First-principles data

Calculations on KNaTaNbO₆ [Pmmm] with r2SCAN yield a mean electron mass of 0.42 m_e. With PBE, we obtain for Mg₆AsP₂Br₃ [R32] a mean electron mass of 0.22 m_e.